Computed values

## amorphous In-Ga-Zn oxide (In:Ga:Zn = 10:1:1), O atom (bonded to 3 In and 1 Ga; 3.56 Å from the defect) at an O vacancy (charge +2; the missing O was bonded to 4 In; nearest metals In at 2.1 Å, In at 2.3 Å, In at 2.7 Å, In at 2.9 Å and In at 3.2 Å)
r²SCAN results
remark: such values missed their lab check; a learned potential made the glass
¹⁷O C_Q: 1.84 MHz
asymmetry parameter of the nuclear quadrupole interaction: 0.31

## a-InGaZnO4 (low density, 5.53 g/cc), O atom (bonded to 2 Ga and 1 Zn at 1.82 to 1.96 Å), defect-free, melt-quenched sample 5
r2SCAN with semicore states results
remark: such values missed their lab check; a learned potential made the glass
¹⁷O C_Q: 5.14 MHz

## a-In–Ga–Zn–O with cation ratio In:Ga:Zn = 2:2:1, O atom (bonded to 2 Ga and 1 Zn; 1.70 Å from the defect) at interstitial H (charge +1; as a hydroxyl; nearest metals Zn at 2.3 Å, Zn at 2.5 Å, In at 2.7 Å, Ga at 2.9 Å and Ga at 3.0 Å)
LAK on r2SCAN geometries results
remark: such values missed their lab check; a learned potential made the glass; includes a lasting rearrangement of the glass
¹⁷O C_Q: -3.42 MHz

## a-Ga-Zn-O (cation ratio Ga:Zn = 5:1), O atom (neighbours Ga at 1.85 Å (which has 4 O), Ga at 1.96 Å (4 O), Zn at 2.01 Å (4 O), Ga at 2.25 Å (5 O); 3.12 Å from the defect) at an O vacancy (charge +2; the missing O was bonded to 1 Ga and 2 Zn; nearest metals Ga at 2.3 Å, Zn at 2.9 Å, Ga at 2.9 Å, Zn at 2.9 Å and Ga at 3.3 Å)
r²SCAN results
remark: such values missed their lab check; a learned potential made the glass
¹⁷O C_Q: -3.42 MHz
asymmetry parameter of the nuclear quadrupole interaction: 0.32

## a-In–Ga–Zn–O with cation ratio In:Ga:Zn = 5:1:6, O atom (bonded to 1 In and 3 Zn; 2.53 Å from the defect) (the lower in coupling of 2 such) at interstitial H (charge -1; as H on metal; nearest metals In at 1.9 Å, Zn at 1.9 Å, Zn at 2.4 Å, In at 2.5 Å and Ga at 3.2 Å)
r²SCAN results
remark: such values missed their lab check; a learned potential made the glass; usually not the lowest form at this charge
¹⁷O C_Q: -3.13 MHz
asymmetry parameter of the nuclear quadrupole interaction: 0.89

## a-In-Zn-O (cation ratio In:Zn = 1:1), O atom (bonded to 1 In and 3 Zn; 3.46 Å from the defect) at an O vacancy (charge +2; the missing O was bonded to 3 In and 1 Zn; nearest metals Zn at 2.1 Å, In at 2.4 Å, In at 2.6 Å, In at 2.7 Å and Zn at 2.8 Å)
HSE06 on r2SCAN geometries results
remark: such values missed their lab check; a learned potential made the glass
¹⁷O C_Q: -1.69 MHz

## a-In-Ga-O (cation ratio In:Ga = 3:1), O atom (bonded to 2 In and 1 Ga; to 3 In and 1 Ga without the defect; 3.71 Å from the defect) at interstitial H (charge -1; as a hydroxyl; nearest metals In at 2.5 Å, In at 2.7 Å, In at 2.7 Å, In at 2.7 Å and In at 2.8 Å)
r²SCAN results
remark: such values missed their lab check; a learned potential made the glass; it may ionize in a larger cell; metals trap two of the electrons, and in HSE06 such forms are almost never as stable as charge +1
¹⁷O C_Q: 3.16 MHz
asymmetry parameter of the nuclear quadrupole interaction: 0.33

## a-In-Zn-O (cation ratio In:Zn = 1:2), O atom (bonded to 1 In and 3 Zn; 2.49 Å from the defect) at an O vacancy holding one H (charge -1; as H on metal; the missing O was bonded to 1 In and 3 Zn; nearest metals In at 1.9 Å, Zn at 1.9 Å, Zn at 2.3 Å, Zn at 2.4 Å and Zn at 3.6 Å)
LAK on r2SCAN geometries results
remark: such values missed their lab check; a learned potential made the glass; it may ionize in a larger cell; metals trap two of the electrons, and in HSE06 such forms are almost never as stable as charge +1
¹⁷O C_Q: 0.75 MHz

## a-In–Ga–Zn–O with cation ratio In:Ga:Zn = 2:3:1, O atom (bonded to 2 In and 2 Ga; 2.71 Å from the defect) at an O vacancy (charge +2; the missing O was bonded to 1 In and 2 Ga; nearest metals In at 2.2 Å, Ga at 2.2 Å, Ga at 2.3 Å, In at 3.4 Å and Zn at 3.4 Å)
r²SCAN results
remark: such values missed their lab check; a learned potential made the glass
¹⁷O C_Q: 3.94 MHz
asymmetry parameter of the nuclear quadrupole interaction: 0.68

## amorphous In-Ga-Zn oxide (In:Ga:Zn = 3:1:1), O atom (bonded to 1 In and 2 Ga at 1.84 to 2.19 Å), defect-free, quenched sample 2
r2SCAN with semicore states results
remark: such values missed their lab check; a learned potential made the glass
¹⁷O C_Q: 3.75 MHz

## a-In–Ga–Zn–O with cation ratio In:Ga:Zn = 4:2:3, O atom (bonded to 2 In, 1 Ga and 1 Zn at 1.90 to 2.53 Å), defect-free, melt-quenched sample 3
r²SCAN results
remark: such values missed their lab check; a learned potential made the glass
¹⁷O C_Q: 3.21 MHz
asymmetry parameter of the nuclear quadrupole interaction: 0.75

## a-In–Ga–Zn–O with cation ratio In:Ga:Zn = 1:1:4, O atom (bonded to 1 In, 1 Ga and 1 Zn; 2.92 Å from the defect) at interstitial H (charge +1; as a hydroxyl; nearest metals Ga at 2.5 Å, Zn at 2.5 Å, Zn at 2.5 Å, Zn at 2.6 Å and Zn at 2.9 Å)
HSE06 on r2SCAN geometries results
remark: such values missed their lab check; a learned potential made the glass
¹⁷O C_Q: -4.15 MHz

## a-In–Ga–Zn–O with cation ratio In:Ga:Zn = 1:2:1, O atom (bonded to 2 In and 2 Ga; 2.99 Å from the defect) at interstitial H (charge +1; as a hydroxyl; nearest metals In at 2.5 Å, Ga at 2.5 Å, In at 2.6 Å, Ga at 3.0 Å and Ga at 3.0 Å)
HSE06 on r2SCAN geometries results
remark: such values missed their lab check; a learned potential made the glass; includes a lasting rearrangement of the glass
¹⁷O C_Q: -2.25 MHz

## a-In-Ga-O (cation ratio In:Ga = 1:1), O atom (bonded to 1 In and 2 Ga; 3.41 Å from the defect) at an O vacancy (charge +2; the missing O was bonded to 1 In and 2 Ga; nearest metals Ga at 2.3 Å, Ga at 2.3 Å, Ga at 2.6 Å, Ga at 2.8 Å and In at 3.1 Å)
LAK on r2SCAN geometries results
remark: such values missed their lab check; a learned potential made the glass
¹⁷O C_Q: 2.50 MHz

## amorphous In-Ga-Zn oxide (In:Ga:Zn = 2:1:2), O atom (bonded to 2 In, 1 Ga and 1 Zn; to 1 In, 1 Ga and 1 Zn without the defect; 2.69 Å from the defect) at an O vacancy holding two H (charge 0; as two H on metals; the missing O was bonded to 1 In, 1 Ga and 2 Zn; nearest metals Zn at 2.0 Å, Zn at 2.0 Å, Ga at 2.5 Å, In at 2.8 Å and Zn at 3.1 Å)
LAK on r2SCAN geometries results
remark: such values missed their lab check; a learned potential made the glass; includes a lasting rearrangement of the glass
¹⁷O C_Q: -3.43 MHz

## In2O3 (amorphous), O atom (bonded to 5 In; 2.94 Å from the defect) at an O vacancy holding one H (charge +1; as H on metal; the missing O was bonded to 3 In; nearest metals In at 1.9 Å, In at 2.0 Å, In at 2.9 Å, In at 3.6 Å and In at 3.7 Å)
r²SCAN results
remark: such values missed their lab check; a learned potential made the glass
¹⁷O C_Q: -1.54 MHz
asymmetry parameter of the nuclear quadrupole interaction: 0.84

## a-In–Ga–Zn–O with cation ratio In:Ga:Zn = 1:1:2, O atom (bonded to 1 In, 1 Ga and 1 Zn; 2.94 Å from the defect) at interstitial H (charge -1; as a hydroxyl; nearest metals Ga at 2.5 Å, Zn at 2.8 Å, In at 2.9 Å, Ga at 3.0 Å and Zn at 3.3 Å)
LAK on r2SCAN geometries results
remark: such values missed their lab check; a learned potential made the glass; metals trap two of the electrons, and in HSE06 such forms are almost never as stable as charge +1; includes a lasting rearrangement of the glass
¹⁷O C_Q: 5.10 MHz

## a-In–Ga–Zn–O with cation ratio In:Ga:Zn = 1:4:1, O atom (bonded to 1 In and 3 Ga; to 1 In and 2 Ga without the defect; 2.48 Å from the defect) at an O vacancy holding one H (charge -1; as H on metal; the missing O was bonded to 3 Ga; nearest metals Ga at 1.5 Å, Ga at 1.6 Å, Ga at 2.1 Å, Ga at 2.7 Å and Ga at 3.4 Å)
HSE06 on r2SCAN geometries results
remark: such values missed their lab check; a learned potential made the glass; metals trap two of the electrons, and in HSE06 such forms are almost never as stable as charge +1
¹⁷O C_Q: 3.36 MHz

## a-In-Ga-O (cation ratio In:Ga = 2:1), O atom (bonded to 3 In and 1 Ga; 2.64 Å from the defect) at an O vacancy holding two H (charge +2; as one H on metal and a hydroxyl; the missing O was bonded to 4 In; nearest metals In at 2.1 Å, In at 2.2 Å, In at 2.3 Å, In at 2.6 Å and In at 3.6 Å)
r²SCAN results
remark: such values missed their lab check; a learned potential made the glass
¹⁷O C_Q: 1.86 MHz
asymmetry parameter of the nuclear quadrupole interaction: 0.54

## amorphous In-Ga-Zn oxide (In:Ga:Zn = 3:1:2), O atom (bonded to 1 In and 2 Zn; 3.09 Å from the defect) at an O vacancy holding two H (charge +2; as one H on metal and a hydroxyl; the missing O was bonded to 2 In and 1 Ga; nearest metals In at 2.1 Å, In at 2.4 Å, Ga at 2.4 Å, Ga at 3.2 Å and Zn at 3.5 Å)
HSE06 on r2SCAN geometries results
remark: such values missed their lab check; a learned potential made the glass
¹⁷O C_Q: 3.17 MHz

## a-In-Zn-O (cation ratio In:Zn = 5:1), O atom (bonded to 3 In; 2.70 Å from the defect) at an O vacancy (charge 0; the missing O was bonded to 3 In; nearest metals In at 1.9 Å, In at 2.5 Å, In at 2.5 Å, In at 3.1 Å and In at 3.3 Å)
LAK on r2SCAN geometries results
remark: such values missed their lab check; a learned potential made the glass; it may ionize in a larger cell
¹⁷O C_Q: 3.58 MHz

## a-In–Ga–Zn–O with cation ratio In:Ga:Zn = 2:1:1, O atom (bonded to 2 Ga and 1 Zn; 3.07 Å from the defect) at an O vacancy holding one H (charge -1; as H on metal; the missing O was bonded to 2 In and 1 Ga; nearest metals Ga at 1.5 Å, In at 1.7 Å, In at 2.3 Å, Ga at 3.8 Å and In at 3.9 Å)
r²SCAN results
remark: such values missed their lab check; a learned potential made the glass; metals trap two of the electrons, and in HSE06 such forms are almost never as stable as charge +1; the sign means little, as η is near 1
¹⁷O C_Q: 4.77 MHz
asymmetry parameter of the nuclear quadrupole interaction: 1

## amorphous In-Ga-Zn oxide (In:Ga:Zn = 1:3:2), O atom (bonded to 1 In and 3 Zn; 3.10 Å from the defect) at an O vacancy holding one H (charge +1; as H on metal; the missing O was bonded to 2 Ga and 1 Zn; nearest metals Ga at 1.9 Å, Zn at 1.9 Å, Ga at 2.4 Å, Ga at 3.7 Å and Zn at 3.9 Å)
r²SCAN results
remark: such values missed their lab check; a learned potential made the glass
¹⁷O C_Q: -2.64 MHz
asymmetry parameter of the nuclear quadrupole interaction: 0.66

## a-In–Ga–Zn–O with cation ratio In:Ga:Zn = 3:2:1, O atom (bonded to 2 In and 1 Ga; 3.21 Å from the defect) at interstitial H (charge -1; as a hydroxyl; nearest metals Ga at 2.4 Å, In at 2.8 Å, In at 2.9 Å, In at 3.1 Å and Ga at 3.1 Å)
HSE06 on r2SCAN geometries results
remark: such values missed their lab check; a learned potential made the glass; metals trap two of the electrons, and in HSE06 such forms are almost never as stable as charge +1; includes a lasting rearrangement of the glass
¹⁷O C_Q: 5.77 MHz

## a-In–Ga–Zn–O with cation ratio In:Ga:Zn = 4:1:1, O atom (bonded to 2 In and 1 Zn; 2.40 Å from the defect) at interstitial H (charge -1; as H on metal; nearest metals In at 1.9 Å, In at 2.2 Å, In at 2.5 Å, In at 2.6 Å and Zn at 3.2 Å)
HSE06 on r2SCAN geometries results
remark: such values missed their lab check; a learned potential made the glass; usually not the lowest form at this charge; includes a lasting rearrangement of the glass
¹⁷O C_Q: 4.04 MHz

## a-In-Ga-O (cation ratio In:Ga = 1:2), O atom (bonded to 2 In and 2 Ga at 1.82 to 2.62 Å), defect-free, melt-quenched sample 2
r2SCAN with semicore states results
remark: such values missed their lab check; a learned potential made the glass; the sign means little, as η is near 1
¹⁷O C_Q: -3.43 MHz